DFT results

second transition state in the aqueous oxidation of the Si-Ge bond of SiH3-GeH3 (a cluster model of SiGe) by HO2⁻, 3 further explicit waters, etchant at 1 mol/L, multistep oxidation; at this point: Ge-O forms, Si-Ge breaks and O-O breaks
functional: ωB97M-V/SMD//B3LYP-D4
Si-Ge Wiberg bond order (bond to the leaving group): 0.60
intrinsic atomic orbital charge on the central Si: 0.76 e
intrinsic atomic orbital charge on the leaving Ge: 0.05 e

intermediate in the aqueous oxidation of the Si-Ge bond of SiF3-GeH3 (a cluster model of SiGe) by H2O2, 3 further explicit waters, etchant at 1 mol/L, multistep oxidation; at this point: adduct
functional: ωB97M-V/SMD//B3LYP-D4
Si-Ge Wiberg bond order (bond to the leaving group): 0.85
intrinsic atomic orbital charge on the central Si: 1.68 e
intrinsic atomic orbital charge on the leaving Ge: 0.12 e
Si-O Wiberg bond order (new bond): 0.52

the second transition state in the aqueous cleavage of the Si-Ge bond of Si(GeH3)2(OH)-GeH3 (a cluster model of SiGe) by OH⁻, 3 further explicit waters, etchant at 1 mol/L, associative path; at this point: Si-Ge breaks
functional: ωB97M-V/SMD//B3LYP-D4
Si-Ge Wiberg bond order (bond to the leaving group): 0.22
intrinsic atomic orbital charge on the central Si: 1.08 e
intrinsic atomic orbital charge on the leaving Ge: -0.32 e

first transition state in the aqueous cleavage of the Si-Ge bond of SiH2(GeH3)-GeH3 (a cluster model of SiGe) by HF2⁻ with NH4⁺, 3 further explicit waters, etchant at 1 mol/L, its parts already together, associative path; at this point: Si-F forms and 2 H transfers
functional: ωB97M-V/SMD//B3LYP-D4
Si-Ge Wiberg bond order (bond to the leaving group): 0.98
intrinsic atomic orbital charge on the central Si: 0.48 e
intrinsic atomic orbital charge on the leaving Ge: 0.20 e
Si-F Wiberg bond order (forming bond): 0.18

the first intermediate in the aqueous cleavage of the Si-Ge bond of SiHF2-GeH3 (a cluster model of SiGe) by HF, 3 further explicit waters, etchant at 1 mol/L, associative path; at this point: adduct
functional: ωB97M-V/SMD//B3LYP-D4
Si-Ge Wiberg bond order (bond to the leaving group): 0.91
intrinsic atomic orbital charge on the central Si: 1.39 e
intrinsic atomic orbital charge on the leaving Ge: 0.12 e

first intermediate in Si–Ge bond rupture by aqueous HF2⁻ attack on a SiH(OH)2–GeH3 cluster representing SiGe, 3 further explicit waters, etchant at 1 mol/L, associative path; at this point: adduct
functional: ωB97M-V/SMD//B3LYP-D4
Si-Ge Wiberg bond order (bond to the leaving group): 0.89
intrinsic atomic orbital charge on the central Si: 1.30 e
intrinsic atomic orbital charge on the leaving Ge: 0.12 e
Si-F Wiberg bond order (new bond): 0.41

first transition state in the aqueous oxidation of the Si-Ge bond of Si(SiH3)2(OH)-GeH3 (a cluster model of SiGe) by peracetic acid, 3 further explicit waters, etchant at 1 mol/L, multistep oxidation; at this point: Si-O forms and 2 H transfers
functional: ωB97M-V/SMD//B3LYP-D4
Si-Ge Wiberg bond order (bond to the leaving group): 0.83
intrinsic atomic orbital charge on the central Si: 0.65 e
intrinsic atomic orbital charge on the leaving Ge: 0.07 e
Si-O Wiberg bond order (forming bond): 0.24

second transition state in the aqueous oxidation of the Si-Ge bond of Si(OSiH3)(GeH3)2-GeH3 (a cluster model of SiGe under its native oxide) by H2O2, 3 further explicit waters, etchant at 1 mol/L, multistep oxidation; at this point: Ge-O forms, Si-Ge breaks, O-O breaks and 2 H transfers
functional: ωB97M-V/SMD//B3LYP-D4
Si-Ge Wiberg bond order (bond to the leaving group): 0.63
intrinsic atomic orbital charge on the central Si: 0.87 e
intrinsic atomic orbital charge on the leaving Ge: 0.07 e